Computed values

Within DFT (r2SCAN), BaAl4 (#139) ((001) biaxial strain, ε_∥ = +1.5%, ε_⊥ = 0) (remark: without LO-TO splitting) is found to have a highest zone-center phonon of 317 cm⁻¹.